SrAlSiN₃ (P2₁); r2SCAN; specific heat at constant volume at 298 K 0.531 J g⁻¹ K⁻¹
HgP₂ (Pna2₁); r2SCAN; specific heat at constant volume at 298 K 0.251 J g⁻¹ K⁻¹
Ag₃AuS₂ (I4₁32); r2SCAN; specific heat at constant volume at 298 K 0.245 J g⁻¹ K⁻¹
SrPtO₃ (Cmcm); r2SCAN; specific heat at constant volume at 298 K 0.292 J g⁻¹ K⁻¹
FeTiO₃ (Cc); r²SCAN+U; specific heat at constant volume at 298 K 0.634 J g⁻¹ K⁻¹
Ca₂SnS₄ (Cmmm); r²SCAN+rVV10; specific heat at constant volume at 298 K 0.488 J g⁻¹ K⁻¹
Mg₂ZnF₆ (P3̄m1); r2SCAN; specific heat at constant volume at 298 K 0.810 J g⁻¹ K⁻¹
CaCuMg30O32 (P4/mmm); r2SCAN; specific heat at constant volume at 298 K 0.882 J g⁻¹ K⁻¹
Cu₃TaTe₂Se₂ (Cmm2); r²SCAN+rVV10; specific heat at constant volume at 298 K 0.243 J g⁻¹ K⁻¹
sarcopside-type Co₃(PO₄)₂; r²SCAN+U; specific heat at constant volume at 298 K 0.600 J g⁻¹ K⁻¹
weberite-type Ho₃TaO₇; r2SCAN; specific heat at constant volume at 298 K 0.275 J g⁻¹ K⁻¹
Cd₄BeS₅ (I4̄); r2SCAN; specific heat at constant volume at 298 K 0.360 J g⁻¹ K⁻¹
monoclinic fergusonite LuNbO₄; r2SCAN; specific heat at constant volume at 298 K 0.341 J g⁻¹ K⁻¹
cinnabar-type HgSe; r²SCAN+rVV10; specific heat at constant volume at 298 K 0.173 J g⁻¹ K⁻¹
Ba4Te3Se (Cmmm); r²SCAN+rVV10; specific heat at constant volume at 298 K 0.194 J g⁻¹ K⁻¹
C₅H₇CdCl₂N₃O₃ (P1̄); r²SCAN+rVV10; specific heat at constant volume at 298 K 0.738 J g⁻¹ K⁻¹